| formula | space group | system | functional | calculated bandgap energy [eV] |
|---|---|---|---|---|
| tetragonal ZrHfO4 | P-4m2, tetragonal | - | HSE06@PBE | 6.27 |
| novgorodovaite (CaCH2O3Cl) | - | +1% biaxial strain in the (001) plane | LDA | 3.46 |